Simulation summary

Task: estimate the r2SCAN on HSE06 geometries result for La on Hf's site next to Ta on Hf's site in HfO2 (Pca21) (charge -3, spin 1/2, about C1 symmetry, nucleus: Ta with 6 O at 2.00 to 2.39 Å and 1 Hf at 2.93 Å, part of the defect and with the most spin) (remark: the electron may be partly the host's own).
Answer: spin density integrated over the atom's Voronoi cell 0.527 electrons